Calculated properties

[r2SCAN+rVV10] Ge2Sb2Se5 (P-3m1) (remark: doubtful: it includes the strain energy of another functional's geometry): heat of formation = -0.23 eV/atom